AlN (space group Fm-3m), +1.6% biaxial strain in the (111) plane | PBE+D4 | wavenumber of the lowest-lying optical phonon at the Brillouin zone centre (negative if imaginary): 440.4 1/cm
tetragonal KLaHf2O6 (space group P4/mmm), P = 6 GPa | PBEsol+D3(BJ)-ATM (remark: without LO-TO splitting) | ω_max(Γ): 829 1/cm
orthorhombic Sr4MnWO8 (space group Cmmm) | DFT (r2SCAN) | max. atomic spin moment ms: 4.440 Bohr magnetons
cubic PtFe (space group Pm-3m), in the MnFe lattice | DFT (PBEsol) | DOS within ~0.2 eV of EF: 1.265 states/eV per atom | Fermi velocity averaged over the Fermi surface: 4.255 10⁵ m/s | electron spin polarization in an energy window around EF: -32.90 % | elastic tensor component C11: 400.5 GPa | elastic tensor component C12: 677.4 GPa | elastic tensor component C44: 309.9 GPa
rhombohedral ZrHfS4 (space group R-3m) | DFT (PBEsol) | ΔEf: -1.38 eV atom⁻¹
TaO2Br (space group P4/mmm) | HSE06@PBE | calculated VBM–CBM gap: 3.01 eV
monoclinic Ga2In2AsSb3 (space group Pm) | MACE-MPA-0 (machine-learned potential) | B0: 45 GPa
orthorhombic Sr2HfTiO6 (space group Amm2), -2.4% (010) biaxial strain, out-of-plane dimension fixed | DFT (PBEsol) (remark: doubtful) | total energy per atom referenced to zero strain: 19.75 meV/atom